First-principles data

Task: estimate the HSE06//r²SCAN+rVV10 result for initially bare rutile GeO2(110), after replacing 3.7 O per nm² by S (lateral cell area of 1.07 nm²) (remark: a rebuilt layer, which a real surface needn't reach; sensitive to the slab's thickness).
Answer: highest occupied energy level in the top half of the slab with respect to vacuum -7.61 eV and local LUMO energy in the slab's upper half (vacuum level as zero) -4.83 eV